Crystal & Symmetry & Case & Theory & Remark & Result \\
\hline
Cu (copper) & Fm-3m, No. 225 & Mo impurity on the (111) surface, unreconstructed vicinal (557), A-type steps, 12.4 Å terraces, Mo substituting for a surface-layer Cu atom at the step foot, one per 7.6 Å of step length & PBEsol & converged only to about 0.04 eV & change in the work function from the clean surface's 0.14 eV \\
alpha-quartz silica & P3221, No. 154 & fluorine-hydrogen pair (F_O–H_i), charge 0, atom: O with 2 Si at 1.59 to 1.60 Å, 2.4 Å from the defect & PBEsol ΔSCF on r2SCAN geometries & such values missed their lab check & core-level O 1s binding-energy shift (relative to the perfect crystal) -0.21 eV \\
the reaction Ni(CH2CHCH2)(Cp)* → Ni(CH2CHCH2)* + (Cp)* on Al/Ni-terminated NiAl(110) precovered with 2.1 CH2CHCH2 per nm² & - & 0.94 nm² cell & harmonic transition-state theory on RPBE//rev-vdW-DF2 & a lower path may have been missed; DFT didn't follow the whole path; may be too fast, as any rise to the separated fragments isn't counted & log10 of the reaction probability per collision from the gas (300 °C, if the layer doesn't block it) -20.2 \\
m-HfO2(-111) fluorinated to 18.3 F per nm² & - & reaction Hf(C2H5)3* + F* → Hf vacancy + HfF(C2H5)3(g) at a top Hf atom (originally bonded to already come out onto the surface, 6.3 Å from its site, and has 6 F), for a reconstructed variant of the surface, lateral cell area 1.31 nm² & rev-vdW-DF2//r2SCAN+rVV10 & not checked against measurements; the surface has many rebuilt forms, and lower ones may exist; the surface is metastable, as it has a lower form & desorption energy of the etch product 2.19 eV \\
bare Rh(111) & - & Cl atom (bonded to 3 Rh of the surface; one of 2 alike) of reacted Si2Cl6 (split into 2 × Cl2Si (on Rh) and 2 × Cl (on Rh)), coverage 1.01 per nm² & r2SCAN ΔSCF on r2SCAN+rVV10 geometries & its lab check passed, but had no case like this; other products may be lower & core-level Cl 2p3/2 binding energy (from the Fermi level, calibrated to one measured line) 198.47 eV \\
gas-phase reaction [BMe3]2 → 2 BMe3 & - & - & CCSD(T)//PBE0-D3(BJ) & not checked against measurements; the dimer is a loose pair & dissociation enthalpy at 298 K 7.3 kJ/mol \\
a Si dangling bond (backed by three O) near the interface of SiO2 on Si0.75Ge0.25(110) strained to Si & - & 4.3 Å into the amorphous SiO2 from interface 2, total charge 0, reaction: Si• + H2 → Si-H + H & LC-ωPBE & one path at one site in one model; the products have a lower arrangement; the same calculation in HSE06 missed its lab check & reverse barrier 0.17 eV \\
the reaction Ti(CH3CH(CH3)O)* → Ti* + CH3CH(CH3)O* on Al-terminated Al3Ti(110) & - & - & rev-vdW-DF2 & this method puts whole depositions too far uphill & reaction energy (each species adsorbed separately) 0.66 eV \\
the reaction Al(CH3)3Cl* + RhCl2* → Al(CH3)2Cl* + Rh(CH3)Cl2* on Al/Rh-terminated RhAl(110) & - & - & optB88-vdW//rev-vdW-DF2 & the same calculation in rev-vdW-DF2 missed its lab check; a pose with a barely broken bond is lower; the saddle is only one stage's, and another may be higher; DFT didn't follow the whole path & activation barrier from the separately adsorbed reactants 0.51 eV \\
electron-impact ion-pair formation from gas-phase CF4 giving CF3⁺ and F⁻ & - & - & ωB97M-V//ωB97X-D3(BJ) & not checked against measurements & thermochemical threshold energy at 0 K 11.17 eV \\
one K atom on free-standing graphene with a six-atom hole (one ring) whose 6 rim atoms are replaced by O & - & - & HSE06+rVV10 on r2SCAN+rVV10 geometries & the same calculation in r2SCAN+rVV10 missed its lab check & binding energy (at its deepest site, against the free atom, positive if bound) 2.31 eV; energy relative to an adatom on the pristine sheet (at its deepest site) -0.97 eV \\
(Mg, Zr)-codoped w-GaN with Mg on 4.17% and Zr on 4.17% of cation sites & - & fully relaxed, one Ga44Mg2Zr2N48 SQS, uniform switching through the layered hexagonal (P6_3/mmc) structure & LDA & the same calculation in r2SCAN+rVV10 missed its lab check; real films switch at far lower fields & intrinsic coercive field from the path's steepest slope (forward) 36.0 MV/cm; intrinsic coercive field from the path's steepest slope (backward) 35.1 MV/cm \\
PtAl2 (platinum dialuminide) & Fm-3m, No. 225 & (210) surface, outer planes as cut: Pt/Al2/Pt/Al2 at depths of 0.0/0.7/1.3/2.0 Å & optB88-vdW//rev-vdW-DF2 & not checked against measurements & surface energy (at mid-range chemical potentials) 1.77 J/m2 \\
gas-phase reaction Si(OMe)3(hfac) → Si(OMe)3 + hfac & - & hfac: hexafluoroacetylacetonato & a collision-limit estimate on ωB97M(2)//PBE0-D3(BJ) & not checked against measurements & log10 of an upper bound on the high-pressure rate constant in s⁻¹ (200 °C) -30.5; log10 of an upper bound on the high-pressure rate constant in s⁻¹ (300 °C) -21.4; log10 of an upper bound on the high-pressure rate constant in s⁻¹ (400 °C) -15.1 \\
H–O bond scission of OH* to H* + O* over the Si termination of Mo5Si3(110) & - & - & harmonic transition-state theory on r2SCAN+rVV10//rev-vdW-DF2 & the same calculation in rev-vdW-DF2 missed its lab check on barriers & log10 of the forward rate constant in s⁻¹ (200 °C) 3.3; log10 of the forward rate constant in s⁻¹ (300 °C) 5.0; log10 of the forward rate constant in s⁻¹ (400 °C) 6.1; log10 of the backward rate constant in s⁻¹ (300 °C, per site at unit coverages) -2.3 \\
*SiCl2N(C(CH3)(NCH3))(CH3) → *Me-amd + *SiCl2 on NiSi2(111) (Si-term.) & - & Me-amd: N,N'-dimethylacetamidinate & rev-vdW-DF2 & this method missed its lab check & activation barrier from the adsorbed reactant 0.79 eV \\
bare molybdenum(110) & - & full inhibitor layer of ethanethiol (bound by EtSH → C2H5S* + ½ H2), in-plane cell area 1.54 nm², areal density of 5.9 molecules/nm² & r2SCAN+rVV10 & - & mean length of the S-Mo bonds to the surface 2.49 Å; mean Bader charge of a molecule's largest adsorbed fragment -0.62 e; change in the cell's dipole moment from the uninhibited surface (positive if its positive end points outward) 1.80 e Å \\
wurtzite AlN with Mg on 8.33% of the cation sites and Si on 8.33% of the cation sites & - & (0001) film at +2% biaxial strain, one quasi-random Al40Mg4Si4N48 cell & LDA & not checked against measurements & static permittivity perpendicular to c (at fixed strain) 8.64; static permittivity along c (at fixed strain) 10.20 \\
anatase TiO2 with 2 La for Ti and 1 O vacancy in 8 formula units & - & lowest arrangement found, stress-free, space group P1, the ideal anatase cell's axes a ≤ b & PBEsol on r2SCAN+rVV10 geometries & not checked against measurements; the anatase cell is probably only metastable; the anatase cell is partly reconstructed & mean Born effective charge of O along a -2.79 e; mean Born effective charge of O along b -2.48 e; mean Born effective charge of O along c -2.52 e \\
vacuum-separated ZrO2 (-111) slab containing 6 cation layers and constructed from the monoclinic structure (space group P21/c) & - & 2 H2O(ads) per side per cell, cell area 44 Å² & r2SCAN+rVV10 & not checked against measurements & change from the bulk in the spacing between cation layers 1 and 2 (counted from the surface, mean of both faces) 0.2 %; change from the bulk in the spacing between cation layers 2 and 3 (counted from the surface, mean of both faces) 0.3 %; change from the bulk in the spacing between cation layers 3 and 4 (counted from the surface, mean of both faces) 0.3 % \\
amorphous InGaZnO4 & - & Ga atom (bonded to 4 O; 3.01 Å from the defect) at an O vacancy holding two H (charge +2; as one H on metal and a hydroxyl; the missing O was bonded to 3 In and 1 Zn; nearest metals Zn at 1.7 Å, In at 2.2 Å, In at 2.3 Å, In at 2.5 Å and Zn at 3.0 Å) & HSE06 on r2SCAN geometries & such values missed their lab check; a learned potential made the glass & quadrupole coupling C_Q of ⁷¹Ga 9.1 MHz \\
a 4-atom Co cluster on bare monoclinic HfO2(-111) & - & lowest form found, unreacted with the surface & r2SCAN+rVV10 & this method missed its lab check & binding energy per atom against free atoms (positive if bound) 3.07 eV; energy to split into adsorbed clusters of 2 and 2 atoms 1.30 eV \\
interstitial O at the Σ7 (321)[-111] symmetric tilt grain boundary in CsCl-type RuAl & - & one solute atom per 1.00 nm² & PBEsol & not checked against measurements & segregation energy from an interstitial site in bulk RuAl (negative if bound) (most stable site) -1.02 eV \\
clean TiN(100) & - & O atom (in C8H10O2Ru; bonded to C, and to Ti of the surface; O-C 1.20 Å, O-surface Ti 2.22 Å) of the adsorbed product of the step Ru(dmbd)(CO)3 → Ru(dmbd)(CO)2* + CO* (dmbd = 2,3-dimethylbutadiene), areal coverage of 0.86 per square nanometer & r2SCAN ΔSCF on r2SCAN+rVV10 geometries & its lab check passed, but had no case like this; the product may have lower forms & core-level O 1s binding energy (from the Fermi level, calibrated to one measured line) 532.37 eV \\
SiCl4 adsorbed on C54-TiSi2(111) with Si termination & - & - & rev-vdW-DF2 & this method missed its lab check on binding energies & harmonic free energy of adsorption at 10 Pa (200 °C) 0.79 eV; harmonic free energy of adsorption at 10 Pa (300 °C) 1.02 eV; harmonic free energy of adsorption at 10 Pa (400 °C) 1.25 eV \\
cleavage of the RuI2(CO)3–CO bond in gas-phase RuI2(CO)4 & - & - & PBE0-D3(BJ)//ωB97X-D3(BJ) & not checked against measurements & bond dissociation energy at 0 K 1.38 eV \\
amorphous HfO2 on amorphous InGaZn4O7 & - & model's 4 O atoms bonded to two Hf and two Zn in the amorphous HfO2 in a stack & PBEsol on HSE06 geometries & atoms' shifts narrowly missed their lab check; one small model of the interface; includes this model's interface dipole & mean initial-state O 1s binding-energy shift (relative to the mean line inside the amorphous InGaZn4O7) -0.53 eV; lowest initial-state O 1s binding-energy shift (relative to the mean line inside the amorphous InGaZn4O7) -0.70 eV; highest initial-state O 1s binding-energy shift (relative to the mean line inside the amorphous InGaZn4O7) -0.29 eV \\
gaseous HfF4(SMe2) & - & name: (dimethyl sulfide)tetrafluorohafnium & PBE0-D3(BJ)//ωB97X-D3(BJ) & not checked against measurements & vertical ionization energy 10.15 eV; adiabatic ionization energy (the cation is in loosely held pieces) 8.92 eV; adiabatic electron affinity (the anion is in loosely held pieces) 0.63 eV; anion vertical detachment energy (the anion is in loosely held pieces) 4.42 eV \\
gas-phase reaction ZrF4(NH3)⁻ → ZrF3(NH3)⁻ + F & - & - & ωB97M-V//ωB97X-D3(BJ) & not checked against measurements; the ion is at best metastable; a dipole-bound anion wouldn't show in this basis & dissociation energy at 0 K 6.18 eV \\
gaseous BFCl2 & - & name: dichlorofluoroborane & binary-encounter-Bethe (BEB) theory on Hartree-Fock orbitals with an ωB97M-V threshold & not checked against measurements & total electron-impact ionization cross section at 15 eV 0.523 Å²; total electron-impact ionization cross section at 20 eV 2.18 Å²; total electron-impact ionization cross section at 30 eV 4.87 Å²; total electron-impact ionization cross section at 50 eV 7.32 Å²; total electron-impact ionization cross section at 70 eV 7.99 Å²; total electron-impact ionization cross section at 100 eV 7.94 Å² \\
a 3-atom Sb cluster on W(110) & - & lowest flat-lying form & r2SCAN+rVV10 & - & shortest Sb-Sb distance within the cluster 3.12 Å; shortest distance to a surface W atom 2.69 Å; net Bader charge on the cluster -0.70 e; net Hirshfeld spin moment on the cluster 0.0 μB; adhesion energy against the free cluster frozen in this shape (positive if bound) 11.21 eV \\
vapor-phase conversion of PtCl2(CO) into Pt(C2H5)Cl2I(CO) via CH3CH2I oxidative addition & - & - & PBE0-D3(BJ)//ωB97X-D3(BJ) & the same calculation in ωB97M-V missed its lab check on transition metals' reaction enthalpies & reaction enthalpy at 298 K -75.6 kJ/mol \\